Calculated properties

Formula & Space group & Theory & Phonon resistivity ρ$_{ph}$ perpendicular to c at room temperature [μΩ cm] & Phonon-limited resistivity along the c axis at room temperature [μΩ cm] & λ$_{e}$-ph & Electronic mean free path ℓ at room temperature [nm] \\
\hline
Sc2SbSe & R3m & DFT-r2SCAN & 62.49 & 158.5 & 0.596 & 2.909 \\